First-principles data

## triclinic GaInB2P4 (P1, #1)
r2SCAN results
V/N: 17 Å^3/atom

## tetragonal Pd4La2Si4ON (P4/mmm, #123)
PBEsol results
V/N: 16 Å^3/atom

## triclinic C16H4F6P2Se2 (P-1, #2), under 1.5 GPa pressure
rVV10 results
V/N: 12 Å^3/atom

## monoclinic Zn2Ba2PSbO (Cm, #8)
PBEsol results
V/N: 23 Å^3/atom